Computed values

Crystal; Symmetry; System; Method; Remark; Result
InGa2N3; Cm, #8; +1% biaxial strain in the (100) plane; GFN1-xTB (tight binding); -; volume 14 Å³ per atom
Mn2Fe2PdNi3; P4mm, #99; -; PET-OMat-S (machine-learned potential); -; "Voigt–Reuss–Hill shear modulus 64.97 GPa; Young's modulus (Voigt–Reuss–Hill average) 171.4 GPa; C11 248.2 GPa; C12 64.03 GPa; C13 147.5 GPa; C33 225.6 GPa"
LuTiAl2O6; P4/mmm, #123; -; MACE-MPA-0 (machine-learned potential); without LO-TO splitting; ω_max(Γ) 842 1/cm
MoTe2; -; two-dimensional structure, +1% biaxial strain in its plane; Stillinger-Weber (force field); without LO-TO splitting; ω_max(Γ) 332 1/cm
Ge2SiN4; R3m, #160; -; PET-OMAD-S (machine-learned potential); -; heat of formation -0.5 eV atom⁻¹
Ru2Co3Si10; R-3m, #166; -; PET-OMat-S (machine-learned potential); -; C44 66.33 GPa
Mo2Ru5Co; Amm2; +1% biaxial strain in the (010) plane; MACE-MPA-0 (machine-learned potential); -; volume 14 Å³ per atom
CuAlGeSe4; I-4, #82; +1% biaxial strain in the (100) plane; GGA-PBEsol; -; "harmonic mean of the directional hole effective masses 0.273 m0; strain energy 0.869 meV per atom; average in-plane stress (tensile positive) 0.641 GPa"
W; Fm-3m, #225; -; r²SCAN; -; "N(E) within ~0.2 eV of EF 1.219 states/eV per atom; average Fermi velocity 4.807 10⁵ m/s"
BaIn4Si3; P4/mmm, #123; +1.6% uniaxial strain along [100]; PET-MAD-S 1.6 (machine-learned potential); -; "strain energy 0.384 meV per atom; uniaxial stress (+ tensile, − compressive) 0.341 GPa"
RbAu3Se2; P-3m1, #164; -; revPBE; -; harmonic mean of the directional hole effective masses 0.583 m0
Eu4PtGa12; Im-3m, #229; -; PBE+U; -; cell length a 8.905 Å